HSE06 gives rhombohedral EuY(BO3)2 (R-3, no. 148) a calculated least direct gap of 3.07 eV. r2SCAN+rVV10 gives Ta10TeSe3 (P4mm) a resistivity times mean free path along worst axis of 99.8 ×10⁻¹⁶ Ω m². r2SCAN+rVV10 shifted to the HSE06 gap predicts that rhombohedral Rb3Y3PaSe8 (R-3m, no. 166) has a refractive index at 589 nm (across c) of 2.32 and a refractive index at 589 nm (along c) of 2.15. r2SCAN gives trigonal Ti8Al4CN3 (P-3m1, no. 164) a colour CIELAB (L*) of 74, a colour CIELAB (a*) of -3, a colour CIELAB (b*) of -3 and a colour CIELAB (C*) of 4.